Calculated properties

According to HSE06 with spin–orbit coupling, valence-band holes in KNa₃WO₅ (C2/m) (remark: The holes are so heavy that they may hop rather than move in bands, which the calculation assumes) has a 300 K Seebeck coefficient when doped to 1e+18 carriers per cubic centimeter of 764 μV K⁻¹, a 300 K Seebeck coefficient when doped to 1e+19 carriers per cubic centimeter of 565 μV K⁻¹, a 300 K Seebeck coefficient when doped to 1e+20 carriers per cubic centimeter of 367 μV K⁻¹ and a 300 K Seebeck coefficient when doped to 1e+21 carriers per cubic centimeter of 165 μV K⁻¹.